With LDA, we obtain for InN3ScY (Imm2, No. 44) (remark: doubtful) an orientationally averaged effective hole mass (harmonic average) of 0.649 m_e.
With PBE, we obtain for O2Zr (C2/m, No. 12) an orientationally averaged effective hole mass (harmonic average) of 4.027 m_e.